Simulation summary

Formula & Space group & System & Functional & Shortest bond length of Pt at the dislocation core [angstrom] & Loewdin partial charge of the platinum atom at the dislocation core [e] & Distance of the lowest-energy site from the dislocation core centre [angstrom] & Percentage excess in Voronoi volume at its preferred site in the pristine core [%] \\
\hline
cubic niobium & Im-3m & Nb-site Pt impurity at the screw dislocation (b = 1/2⟨111⟩), 1/2⟨111⟩ dislocation, line along ⟨111⟩, one defect every 8.5 Å along the dislocation & GGA-PBEsol & 2.77 & 0.40 & 8.9 & -0.6 \\